| Compound | Space group | System | Theory | Result |
|---|---|---|---|---|
| TaNb2N3 | Cm, #8 | -0.75% uniaxial strain along [010] | DFT-PBE | electronic density of states near the Fermi level (within about 0.2 eV) 0.080 states/eV per atom |
| TaRu3 | Pm-3m, #221 | +0.5% uniaxial strain along [110] | DFT-PBEsol | electronic density of states near the Fermi level (within about 0.2 eV) 1.100 states/eV per atom; average electron speed at the Fermi level 4.873 10⁵ m/s |